Calculated properties

Task: estimate the r2SCAN meta-GGA result for a neutral In vacancy (next to 4 P) in In8P6AsSb (Amm2) (32-atom cell, from the pure elements).
Answer: formation energy E_f 4.66 eV

Q: What does MACE-MPA-0 (machine-learned potential) give for CoPt₄Ni₄ intermetallic (I4/mmm, no. 139)?
A: The bulk modulus K is 217 GPa.

Q: What does r2SCAN meta-GGA give for the cadmium mercury selenide CdHgSe₂ (Cm, no. 8)?
A: The calculated band gap is 0.15 eV.

Task: estimate the DFT (PBEsol) result for the scandium germanide Sc₂Ge (P4/nmm, no. 129).
Answer: lowest Γ-point phonon frequency excluding acoustic modes (imaginary reported as negative) 106.1 cm-1

Q: What does DFT-LDA give for a (100) film of tantalum gallium carbide Ta₄Ga₂C (thickness t ≈ 7 Å (ordered-cell indices), Nb substitution at the outermost Ta sites)?
A: The electron work function is 4.48 eV.

Task: estimate the r²SCAN+rVV10 result for the (100) face of BaScSn intermetallic (P4/nmm, no. 129) (12.4 Å thick).
Answer: surface energy σ 0.92 J/m^2

Q: What does DFT-LDA give for a neutral gallium-site vacancy (V_{Ga}) (site 5 of 6) in Ga₆TeSe₅ (P3m1, no. 156) (supercell of 36 atoms)?
A: The calculated width of the largest electronic gap close to EF is 0.503 eV and the calculated E_LUMO − E_HOMO is 0.000 eV.

Q: What does PBEsol+DMFT give for the (101̄0) face of strontium nickel oxide SrNiO₃ (P6₃mc, no. 186) (4.6 Å thick)?
A: The max. long-lived d moment (PM state) is 0.000 μ_B and the largest instantaneous d-shell magnetic moment is 1.176 μ_B.

Q: What does DFT (PBEsol) give for the (110) face of Fe₃Pt₂Ni intermetallic (P4/mmm, no. 123) (3.7 Å thick)?
A: The D(E) averaged from about 0.2 eV below to about 0.2 eV above EF is 1.030 states/eV per atom and the largest single-site spin moment (m_max) is 3.094 μ_B.

Q: What does MACE-MPA-0 (machine-learned potential) give for the (11-20) surface of V2GaC (R3m) (7.2 Å film)?
A: The surface energy σ is 2.57 J/m^2.

Task: estimate the DFT (PBEsol) result for neutral antisite tantalum on the molybdenum sublattice (Ta_{Mo}) in Ta₇Mo intermetallic (R3̄m, no. 166) (supercell of 32 atoms).
Answer: D(E) averaged from about 0.4 eV below to about 0.4 eV above EF 1.155 states/eV per atom

Task: estimate the r²SCAN+rVV10 result for a sheet of MnAsS4 (C2/m) (1 layer).
Answer: D(E) averaged from about 0.2 eV below to about 0.2 eV above EF 0.166 states/eV per atom, spin polarisation of the electronic states near the Fermi level 0.54 % and largest single-site spin moment (m_max) 2.789 μ_B

Q: What does r2SCAN meta-GGA give for I substituting for Br in rock-salt AgBr (Fm-3m) (1 in 16)?
A: The substitution energy is 0.34 eV.

Q: What does HSE06 hybrid DFT give for the magnesium hafnium nitride MgHf₄N₅ (I4/m, no. 87)?
A: The D(E) averaged from about 0.2 eV below to about 0.2 eV above EF is 0.175 states/eV per atom.

Q: What does HSE06+BSE give for LuScCl₄Br₂ (C2, no. 5) (remark: doubtful)?
A: The exciton binding energy (lowest direct state) is 1.488 eV, the EX (lowest bright state) is 3.777 eV and the n at 589 nm including e–h interaction is 2.045.

Task: estimate the r2SCAN meta-GGA result for the (100) surface of Ge2Te2S (Cmc21) (7.7 Å film) (remark: doubtful: it includes the strain energy of another functional's geometry).
Answer: surface energy σ 0.12 J/m^2

Q: What does HSE06 hybrid DFT give for substitutional rhodium on the germanium site (Rh_{Ge}) in HfGeO₄ (C2/c, no. 15) (substituted fraction x = 1/4) (remark: doubtful)?
A: The calculated width of the largest electronic gap close to EF is 2.009 eV.

Task: estimate the rVV10 result for substitutional chlorine on the sulfur site (Cl_{S}) (site 4 of 4) in tantalum tungsten vanadium sulfide TaWV₂S₈ (P6̄m2, no. 187) (substituted fraction x = 1/24).
Answer: lattice parameter a 3.256 angstrom, lattice constant c 24.21 angstrom, average bond length at the dopant site (3 nearest neighbors) 2.546 angstrom and volume change per atom -0.892 %

Task: estimate the r2SCAN meta-GGA result for the (010) face of iridium platinum germanide IrPtGe₂ (P2₁/m, no. 11) (5.5 Å thick).
Answer: electron work function 4.78 eV

Task: estimate the GAM result for a neutral gold-site vacancy (V_{Au}) in SrAuBi intermetallic (F4̄3m, no. 216) (supercell of 24 atoms).
Answer: D(E) averaged from about 0.4 eV below to about 0.4 eV above EF 0.259 states/eV per atom

Task: estimate the HISS+SOC result for the (100) surface of La2NiAl4Ge2 (I4/mmm) (6.3 Å film) (remark: doubtful: it includes the strain energy of another functional's geometry).
Answer: surface energy σ 1.14 J/m^2

Task: estimate the HSEsol result for Mg2CdZn2S5 (I-4m2).
Answer: average electron effective mass 0.22 m₀

Task: estimate the mBEEF result for Ti₄Nb₃ intermetallic (P2₁/m, no. 11).
Answer: D(E) averaged from about 0.4 eV below to about 0.4 eV above EF 1.490 states/eV per atom

Task: estimate the r²SCAN+rVV10 result for substitutional cobalt on the vanadium site (Co_{V}) in L10 VRh (substituted fraction x = 1/16) (remark: doubtful: the cells may be in different spin or electronic states, so their differences needn't come from the stated change).
Answer: D(E) averaged from about 0.4 eV below to about 0.4 eV above EF 0.958 states/eV per atom